Computed values

* AgIrO2 in R-3m: r²SCAN+rVV10 net spin moment 0.00 Bohr magnetons per atom